DFT results

Calculations on C2H6ClCuN7 (P21/c) with r2SCAN+rVV10 yield a nearest neighbours (N–H) of 1.02 Å, a nearest neighbours (C–H) of 1.09 Å, a nearest neighbours (N–N) of 1.14 Å, a nearest neighbours (C–Cl) of 1.81 Å and a nearest neighbours (Cu–N) of 1.99 Å.

With r2SCAN meta-GGA, we obtain for Ni4Pt3Ti (I4/mmm) a nearest neighbours (Ni–Pt) of 2.59 Å and a nearest neighbours (Ti–Ni) of 2.59 Å.